Calculated properties

Zn_Al defect in the topmost plane of the Al-terminated (100) surface of NiAl
functional: BEEF-vdW on rescaled rev-vdW-DF2 geometries
remark: the same calculation in rev-vdW-DF2 missed its lab check on pure metals
impurity segregation energy, E(this site) − E(same site type 5.7 Å deep): -0.78 eV

Ge in place of one Si atom 2.1 Å below the Sc-terminated ScSi(010) surface, axes c < a < b
functional: RPBE on rescaled rev-vdW-DF2 geometries
remark: the same calculation in rev-vdW-DF2 missed its lab check on pure metals; run without spin, though it may be magnetic; reference state: run without spin, though it may be magnetic
impurity segregation energy, E(this site) − E(same site type 5.4 Å deep): -0.01 eV